Calculated properties

We ran r2SCAN+SOC on La2NiZn (R3m) and found that its density of states within about 0.2 eV of the Fermi level is 1.091 states/eV per atom and its mean Fermi velocity is 2.307 10⁵ m/s.

When Ta2Fe2Ir3Rh (Fmmm) is calculated with GGA-PBEsol, the energy of formation is -0.48 eV per atom.